Calculated properties

We ran r²SCAN on cubic PtLaSr₂O₆ (Fm-3m, cubic) and found that its real relative permittivity (n² − k²) at 633 nm is 3.4 and its ε″(633 nm) is 1.3.